DFT results

| formula | space group | theory | result |
|---|---|---|---|
| Ba2Bi2CuLi | #187 | HSE12s | calculated smallest direct gap 0.531 eV |
| OS5Zn6 | #6 | HSE06 hybrid DFT | calculated smallest direct gap 2.146 eV |
| Al3As7Ga2Y2 | #160 | HSE06 hybrid DFT | calculated smallest direct gap 1.549 eV |
| Cd2Hg2SSe3 | P3m1 | HISS+SOC | calculated smallest direct gap 0.826 eV; hole mass (harmonic mean over directions) 0.203 m_e |